With r2SCAN+SOC, we obtain for AuCuGa2Te3Se [Cm] an energy of mixing from AuCuGa2Te4 and AuCuGa2Se4 in the I-42m structure of 10.26 meV/atom.